DFT results

Al(CH$_3$CH(CH$_3$)O)I2/γ-TiAl(110) (Al termination) | rev-vdW-DF2 (remark: some starts fell apart, so it may be short-lived) | r(C–O) within the adsorbate 1.47 angstrom | maximum Al-I bond length within the adsorbate 2.72 angstrom
Al(CH3CH(CH3)O)(N(CH3)2) adsorbed on Al-terminated Al3Ti(110) | rev-vdW-DF2 | r(C–O) within the adsorbate 1.46 angstrom | r(Al–N) within the adsorbate 1.94 angstrom | r(C–N) within the adsorbate 1.48 angstrom
Al(CH3O)Cl2 adsorbed on Al-terminated Al3Ta(110) | rev-vdW-DF2 | r(C–O) within the adsorbate 1.44 angstrom | maximum Al-Cl bond length within the adsorbate 2.33 angstrom